Computed values

* Ti₃Ru₂Tl₃ (space group P6̄2m): DFT (r2SCAN) DOS near EF (about ±0.2 eV) 0.735 states/eV per atom
* Hf₅MoIr₄ (space group P4/mmm): MS0 DOS near EF (about ±0.2 eV) 0.591 states/eV per atom
* VFe₂ (space group I4/mmm): OFR2 (remark: doubtful) DOS near EF (about ±0.2 eV) 0.570 states/eV per atom, average electron speed at the Fermi level 3.820 10⁵ m/s, spin polarisation of the electronic states near the Fermi level 6.74 %, largest on-site spin moment 2.137 μB
* Hf₂Ir₂Co₂InPb (space group P4̄m2), constrained to the Hf₂Ir₂Co₂InGa lattice: DFT (r2SCAN) DOS near EF (about ±0.2 eV) 0.634 states/eV per atom
* MgScIr₄ (space group F4̄3m): r2SCAN+SOC DOS near EF (about ±0.2 eV) 0.876 states/eV per atom
* Nb2TaVGe2 (space group Immm): TPSS DOS near EF (about ±0.2 eV) 0.609 states/eV per atom
* C15 LaNi₂: r2SCAN+rVV10 DOS near EF (about ±0.2 eV) 0.563 states/eV per atom
* P2Br3I3 (space group P-6), at 3 GPa: rev-vdW-DF2 DOS near EF (about ±0.2 eV) 0.756 states/eV per atom
* Zn₃PrBi₂ (space group P3̄m1), under biaxial strain of +3.6% in the (0001) plane: DFT (r2SCAN) DOS near EF (about ±0.2 eV) 0.915 states/eV per atom, spin polarisation of the electronic states near the Fermi level 68.82 %, largest on-site spin moment 2.122 μB
* Ta7Co (space group Pm-3): r2SCAN-L DOS near EF (about ±0.2 eV) 0.979 states/eV per atom
* Cr7Ru (space group I4/mmm): optB86b-vdW+SOC (remark: doubtful: a missing or small moment may come from starting with too little spin, or none) DOS near EF (about ±0.2 eV) 1.337 states/eV per atom, largest on-site spin moment 0.001 μB
* Co3NiCu2 (space group P4mm), -0.5% biaxial strain in the (001) plane: DFT (LDA) DOS near EF (about ±0.2 eV) 1.013 states/eV per atom, spin polarisation of the electronic states near the Fermi level -61.96 %, largest on-site spin moment 1.534 μB
* ScTi₃P₂ (space group I4mm): DFT-PBEsol DOS near EF (about ±0.2 eV) 0.771 states/eV per atom, modulus of rigidity (Hill average) 82.62 GPa, VRH-averaged elastic modulus E 207.1 GPa, elastic modulus C11 207.3 GPa, elastic modulus C12 118.4 GPa, elastic modulus C13 77.08 GPa
* W₄CuAgGa₂ (space group Pm), under biaxial strain of +3% in the (001) plane: optPBE-vdW DOS near EF (about ±0.2 eV) 0.426 states/eV per atom
* Ru₃PtNi₂ (space group P3m1): MS-PBEl DOS near EF (about ±0.2 eV) 0.906 states/eV per atom, spin polarisation of the electronic states near the Fermi level -34.22 %, largest on-site spin moment 1.009 μB
* TaTi₂S₂Se₄ (space group Cm), under biaxial strain of -0.5% in the (001) plane: r2SCAN+rVV10+SOC DOS near EF (about ±0.2 eV) 0.412 states/eV per atom